| Compound | Symmetry | Theory | Calculated minimum direct band gap with spin-orbit coupling [eV] |
|---|---|---|---|
| TaTlH2Cl8 | P-1, no. 2 | r²SCAN+rVV10 | 2.80 |